Computed values

Task: estimate the PBE+D3(BJ) result for SiS2-type beryllium bromide.
Answer: lowest zone-center optical phonon frequency (negative if imaginary) 49.06 cm^-1

Task: estimate the PET-MAD-S 1.6 (machine-learned potential) result for tetragonal Sn2CSi [P-4m2, tetragonal].
Answer: formation enthalpy 0.64 eV atom⁻¹

Task: estimate the PBEsol result for rhombohedral Bi2FeGaO6 [R3, rhombohedral] (remark: doubtful).
Answer: orientationally averaged effective hole mass (harmonic average) 2.118 m_0

Task: estimate the PBE0 result for CuPt-ordered InGaAs2.
Answer: theoretical min. direct gap 1.112 eV
Measurements on Ga0.5In0.5As (alloy, F-43m) find a band gap of 0.81 eV.